HSE06+D3(BJ) run on W3NbS6Se2 (P3m1), neutral Nb vacancy (V_Nb), 48 atoms per supercell finished: density of electronic states g(E) within roughly 0.4 eV on either side of the Fermi level = 0.112 states/eV per atom
r²SCAN run on Al3N2As (P3m1), neutral N vacancy (V_N) (site 1 of 4), 48 atoms per supercell finished: density of electronic states g(E) within roughly 0.4 eV on either side of the Fermi level = 0.126 states/eV per atom
r²SCAN run on Pt3Ni (P-6m2), neutral Ni-on-Pt antisite (next to 12 Pt), 36-atom cell (remark: doubtful: the run may have ended in a false, metastable or unconverged electronic or spin state) finished: density of electronic states g(E) within roughly 0.4 eV on either side of the Fermi level = 1.129 states/eV per atom, spin polarization P close to the Fermi level = -47.64 %, total magnetic moment per cell = 18.29 μB, maximum local spin moment = 1.119 μB
HSE06 run on Mo7Ni (Im-3m), neutral Ni vacancy, 32-atom cell (remark: doubtful: the average over energy may be far from the value at the Fermi level itself, and can even change the other way) finished: density of electronic states g(E) within roughly 0.4 eV on either side of the Fermi level = 0.612 states/eV per atom